Rb6Ba3P4S16 [I-4c2]; an estimate of Eu²⁺'s light (r2SCAN+U ΔSCF and a learned potential's force constants, scaled to measurement); estimated energy of Eu²⁺'s 5d-4f emission: 2.22 eV
GdCu2Sn2(001) surface [P4/nmm, No. 129]; RPBE; adsorption energy of C by RPBE: 3.27 eV
Rh3Ag on Rh(111) at 200 °C and +2% strain; RPBE adsorption energies and vibrations in a desorption rate by detailed balance; desorption temperature: 500 K
Rh on 2-plane Si on GaP(110); our DFT code (PBE); electron barrier: 1.61 eV; log10 of the density of mid-gap states: 13.60 per eV and cm²; work of separation: 2.53 J/m²
Pd3Ga4Sn3 [Im-3m]; r2SCAN+rVV10; formation energy: -0.28 eV per atom
Si: the Si(001) surface with 1 C, 2 F and 1 H added, and 1 Si removed, structure e22f64; our DFT code (PBEsol); energy from the start: 0.00 eV
Re5Ga4Si6(001) surface [P4/n, No. 85]; RPBE; adsorption energy of C by RPBE: 2.37 eV; adsorption energy of O by RPBE: -0.13 eV; adsorption energy of C less that of O by RPBE: 2.50 eV
SrPbTi2O6 [R3, No. 146]; DFT-r2SCAN; magnetic moment: 0.00 μB per atom
dimer-reconstructed surface with NC–Si–NH–Si(NH)(O)–F units at an applied strain of +1%; Quantum ESPRESSO (PBE, equivalent core); O 1s shift: -0.81 eV; Si 2p shift of the right atom: 3.40 eV
NbN/HfO2 (1.4 nm)/SiO2 (0.8 nm) with 1 C and 2 N in the oxygen plane, 3 Hf and 1 Y in the contact plane and 4 C in the second plane; drift-diffusion with the PBEsol barrier (HSE06 oxide band edges); threshold voltage: -0.117 V
Al2Ga2PAs3 on GaAs (ε = +0%) with cation-first stacking; our DFT code (r2SCAN) (remark: positive if it keeps its carrier in the second material); valence band offset: 0.279 eV; conduction band offset: 0.303 eV
ZrTi2Al [Cmcm]; DFT-r2SCAN; density: 4.88 g/cm³; energy above competing phases: 23 meV/atom; cohesive energy: 4.94 eV/atom; states at Fermi level: 0.44 per eV per atom